formula  symmetry  case  theory  remark  substitutional energy [eV]
As₈Se₃  R3̄m  Cl-for-Se substitution (6-fold site), 1 out of 12  mBEEF  doubtful: it includes the strain energy of another functional's geometry  0.06